Within PBEsol, K2NaTa3O9 in P-3m1 is found to have a computed min. direct gap of 2.341 eV. Y4C3 in I-43d (at 3 GPa) was studied in HSE06, where its computed min. direct gap equals 1.039 eV.